formula, symmetry, system, functional, electron affinity [eV]
cubic SnCaSr (110) surface, F-43m, 13.6 Å slab, DFT (r2SCAN), 2.74
triclinic Bi2RbBr7 (100) surface, P-1, 14.7 Å slab, vdW-DF3-opt1, 4.40